First-principles data

## chromatite (CaCrO4)
revTPSS results
calculated smallest direct gap: 2.329 eV

## BiSbOS2 in P4/nmm, (001) plane strained biaxially by +3%, remaining dimensions unchanged
r2SCAN+D3(BJ) results
calculated smallest direct gap: 0.475 eV